Computed values

crystal & symmetry & system & functional & result \\
\hline
VSn$_{3}$O$_{5}$ & P2$_{1}$/c, monoclinic & - & r²SCAN+U+rVV10 & formation energy -1.82 eV atom⁻¹ \\
Y2WN4 & Pnma & - & r²SCAN & ρ 7.08 g/cm3; cohesive energy (E$_{coh}$) 6.49 eV atom⁻¹ \\
CoCu$_{9}$O$_{5}$ & P2/c, monoclinic & - & HSE06 & theoretical minimum direct band gap 1.67 eV \\
Os$_{8}$Ta$_{36}$C$_{35}$ & P$\bar{3}$, trigonal & no spin & r²SCAN & incompressibility 336 GPa \\
In$_{2}$CuSi$_{2}$N$_{5}$ & P2$_{1}$, monoclinic & - & r²SCAN+rVV10 & ρ 5.99 g/cm3; E$_{compound}$ − E$_{competing}$ phases 71 meV atom⁻¹; cohesive energy (E$_{coh}$) 4.92 eV atom⁻¹ \\
Sn$_{5}$Ru$_{9}$ReTa$_{3}$Lu$_{2}$ & I$\bar{4}$m2, tetragonal & (100)-oriented surface & r²SCAN & surface energy 2.11 J/m2 \\
B2 caesium iodide & - & (211)-oriented surface & r²SCAN & surface energy 0.14 J/m2 \\
InNbF8 & P2/c & - & r²SCAN+rVV10 & cell volume per atom 13.9 Å³/atom \\